DFT results

With r²SCAN, we obtain for a Ga atom (bonded to 4 O and 1 H; to 4 O without the defect; 2.11 Å from the defect) at interstitial H (charge -1; as H on metal; nearest metals Ga at 1.6 Å, Ga at 2.1 Å, In at 2.9 Å, Ga at 3.0 Å and Ga at 3.0 Å) in amorphous In-Ga oxide (In:Ga = 1:5) (remark: such values missed their lab check; a learned potential made the glass; usually not the lowest form at this charge) a nuclear quadrupole coupling constant C_Q of ⁷¹Ga of -12.5 MHz and an EFG asymmetry parameter η of 0.72.
With rev-vdW-DF2, we obtain for the decomposition of surface-bound CHCCHO to surface-bound CHCCH and oxygen adatom on Rh(100) a carbon-oxygen distance in the activated complex (bond being broken) of 2.08 angstrom, an imaginary frequency of the transition state (magnitude, rigid slab) of 347 cm-1, a Bader charge on the adsorbate in the transition state (net) of -0.94 e and a zero-point vibrational energy correction to the forward reaction barrier of -0.07 eV.
With r2SCAN with semicore states, we obtain for an O atom (bonded to 2 In and 2 Zn at 1.98 to 2.12 Å) in amorphous InZnO_x (In/Zn = 1/3) (defect-free, quenched sample 5) (remark: such values missed their lab check; a learned potential made the glass) a ¹⁷O quadrupolar coupling constant C_Q of -2.15 MHz.
With r²SCAN, we obtain for an O vacancy with one H inside, in amorphous InGeO (cation ratio In:Ge = 5:1) (charge -1, with H bonded to In at 1.72 Å, and 2.82 Å from the nearest O) (remark: a learned potential made the glass; this method's wavenumbers just missed their lab check) a highest harmonic vibrational frequency of H of 1745 cm-1 and a net charge on H by Bader partitioning of -0.38 e.
Calculations on one impact of a neutral 25 eV H atom on amorphous SiO2 grafted with 4.1 Si-CH3 per nm² (incident along the normal, on a line that passes 0.98 Å from H 1.2 Å above the top and 1.54 Å from H 1.4 Å above the top, slab at 0 K, depths below the host's highest atom, negative above it) with r2SCAN molecular dynamics (remark: the slab is thin for this impact; one trajectory, not a mean; a learned potential made the glass) yield a projectile depth position (t = 5.7 fs) of -0.12 angstrom, a projectile depth position (t = 6.6 fs) of 0.51 angstrom, a projectile depth position (t = 11.2 fs) of 3.66 angstrom, a projectile depth position (t = 15.9 fs) of 6.78 angstrom, a projectile depth position (t = 17.5 fs) of 7.70 angstrom and a projectile depth position (t = 19.3 fs) of 8.48 angstrom.
With r2SCAN+rVV10, we obtain for one H atom on free-standing monolayer 1H-WS2 with one S vacancy in the upper face (remark: barely checked against measurements) a deepest-site energy with respect to the adsorbed atom on the undefected layer of -2.03 eV.
Calculations on an O atom (neighbours Ga at 1.88 Å (which has 4 O), In at 2.22 Å (6 O), In at 2.23 Å (6 O), In at 2.35 Å (6 O)) in amorphous In-Ga-Zn-O (In:Ga:Zn = 3:2:1) (defect-free, quenched sample 1, 1 eV broadening, energy scale calibrated to ZnO's measured peak) with LAK with a full core hole on r2SCAN geometries (remark: not checked against measurements; a learned potential made the glass) yield a σ_peak (O K-edge absorption, 1st of 2 peaks) of 1.31 Mb and an O K-edge XAS intensity at the top of peak 2 of 2 (as a cross section) of 0.72 Mb.
Calculations on the decomposition of Si3H8* to SiH3SiH2SiH2* + H* over Ni/Si-terminated NiSi(111) in the presence of coadsorbed PF3 (2.6 nm⁻²) (1.16 nm² cell) with harmonic transition-state theory on RPBE//rev-vdW-DF2 (remark: an adsorbed state may be short-lived; the reactant is unbound in this method, so this means little) yield a log10 of the forward rate coefficient in s⁻¹ at 200 °C of 8.0, a log10 of the forward rate coefficient in s⁻¹ at 300 °C of 8.8 and a log10 of the forward rate coefficient in s⁻¹ at 400 °C of 9.4.